Computed values

Mn3NiN (Pm-3m) | SevenNet-l3i5 (machine-learned potential) | formation energy per atom -0.20 eV per atom
Ta4CN3 (Cmmm) | LAK | calculated energy band gap 0.00 eV
Zn2Ta2O7 (Fd-3m) | revPBE | directionally averaged hole effective mass (harmonic mean) 1.332 mₑ
ordered Sn0.1Si0.4Ge0.5 (Cm) | SevenNet-l3i5 (machine-learned potential) | formation energy per atom 0.03 eV per atom
ScCd2 (P6/mmm), at 3 GPa | AM05 | near-Fermi-level density of states (DOS, window half-width ≈ 0.2 eV) 0.737 states/eV per atom | average Fermi velocity 4.908 10⁵ m/s
epsilon-CoSi, (001) biaxial strain, ε = +1% | MS2 | atomic volume 10.6 Å^3/atom
Pb2Cd2S3Se (P3m1) | HSE06@PBE | calculated minimum vertical band gap 2.092 eV
Ru3Ge (Pm-3m) | r²SCAN | near-Fermi-level density of states (DOS, window half-width ≈ 0.2 eV) 1.679 states/eV per atom | average Fermi velocity 2.621 10⁵ m/s